Computed values

Calculations on Sc2S in #164 (under uniaxial strain of +1.2% in the [1-100] direction) with HSE06 yield a computed electronic band gap of 0.00 eV.
With PBEsol, we obtain for TaHf2Mo3Al2 in #5 (constrained to the TaNb2Mo3Al2 lattice) a computed electronic band gap of 0.00 eV.